DFT results

We ran DFT-PBEsol on a substitutional Cu impurity at the Ge site in tetragonal MoGeSi (space group I4mm) (20% Cu) and found that its mean density of states in a window of roughly ±0.4 eV centred on E_F is 0.431 states/eV per atom.
When orthorhombic intermetallic PdNiZn2 (space group Pmmm) is calculated with DFT (r2SCAN), the mean density of states in a window of roughly ±0.4 eV centred on E_F is 0.304 states/eV per atom.
When a substitutional P impurity at the S site (next to 1 Ni) in monoclinic nickel cadmium sulfide Ni3Cd3S4 (space group Pm) (12.5% P) is calculated with DFT-PBEsol (remark: doubtful), the mean density of states in a window of roughly ±0.4 eV centred on E_F is 0.460 states/eV per atom.
We ran DFT-PBE on neutral H in an interstitial position in trigonal titanium cobalt nickel silicide TiCoNiSi6 (space group P3m1) (36-atom cell) and found that its mean density of states in a window of roughly ±0.4 eV centred on E_F is 0.300 states/eV per atom.
We ran DFT-PBEsol on neutral antisite Ir on the W sublattice in orthorhombic tungsten iridium oxide WIrO4 (space group Cmmm) (24-atom cell) and found that its mean density of states in a window of roughly ±0.4 eV centred on E_F is 0.339 states/eV per atom.
We ran DFT-PBE on a neutral Nb vacancy in trigonal hafnium tantalum niobium carbide HfTaNbC3 (space group P3m1) (24-atom cell) and found that its mean density of states in a window of roughly ±0.4 eV centred on E_F is 0.258 states/eV per atom.
We ran WC on hexagonal zirconium germanide Zr5Ge3 (space group P6_3/mcm) and found that its mean density of states in a window of roughly ±0.4 eV centred on E_F is 0.508 states/eV per atom.
When a substitutional Zn impurity at the Sn site in hexagonal intermetallic Cu3Sn (space group P6_3/mmc) (1 in 6) is calculated with DFT-PBEsol, the mean density of states in a window of roughly ±0.4 eV centred on E_F is 0.284 states/eV per atom.